DFT results

## SiI$_4$ adsorbate on a clean TiSi$_2$(001) substrate (C54 phase), coverage 0.64 per nm², intact
optB88-vdW results
remark: not checked against measurements; partly dissociated, with a bond stretched by over 18%; the thin slab distorts; the surface is metastable, as it has a lower form; at best metastable, as a reacted form is lower in r2SCAN+rVV10; a bond of the surface opens
adsorption energy (negative if bound): -3.63 eV

## SiMe3(NHSiMe3) adsorbed on bare Ge(100), with buckled dimers (p(2×2)), coverage 0.78 per nm², intact
r2SCAN+rVV10 results
remark: this method missed its lab check
adsorption energy (negative if bound): -0.84 eV